Calculated properties

[r²SCAN+rVV10] PuLi2K2Se4 (C2/m): largest magnetic moment from the spin density integrated over an atomic sphere = 4.22 μ_B